Computed values

Compound & System & Method & Remark & Result \\
\hline
hydroxylated α-cristobalite SiO$_2$(101) with 4.9 single silanols per nm² & reaction O-Sn(NMe2)3* → O-Sn(NMe2)(NMeCH2)* + HNMe2 (hydrogen transfer between ligands; following O-H* + Sn(NMe2)4 → O-Sn(NMe2)3* + HNMe2; the grafted Sn is bonded to one O of the surface), slab model with a 1.63 nm² lateral cell & HSE06-D3(BJ)//r²SCAN+rVV10 & not checked against measurements; other bonds change too & reaction energy with products at infinite separation -0.09 eV; E$_{rxn}$, adsorbed final state, no desorption -0.18 eV; product desorption energy 0.09 eV \\
the reaction CH3C(CH)N* + O* → CH2C(CH)N* + OH* on Mo(111) & - & r²SCAN+rVV10//rev-vdW-DF2 & not checked against measurements & ΔE$_{rxn}$ (species adsorbed separately) 0.63 eV \\
bare Ru(0001) & reaction [C6H15O3Si]* + Ru(PhEt)(Et-chd) → [C6H15O3Si]Ru(PhEt)* + Et-chd (Ru(PhEt)(Et-chd) = (1-ethyl-1,4-cyclohexadiene)(ethylbenzene)ruthenium) at a full inhibitor layer of trimethoxy(propyl)silane (bound by Si(nPr)(OMe)3 → SiC6H15O3* + ½ H2; 1.9 per nm²), 1.57 nm² cell & optB88-vdW//r²SCAN+rVV10 & not checked against measurements; a spectator ligand has slipped on or left its metal & net reaction energy with reactants and products at infinite separation 1.94 eV \\
amorphous HfO2 with 6.7 OH per nm² & reaction O-H* + HfCl4 → O-HfCl3* + HCl at a full inhibitor layer of butylamine (bound by BuNH2 + OH* → C4H10N* + H2O; 4.2 per nm²), 1.19 nm² cell & HSE06-D3(BJ)//r²SCAN+rVV10 & not checked against measurements; one patch of a glass that a learned potential made & net reaction energy with reactants and products at infinite separation -0.71 eV \\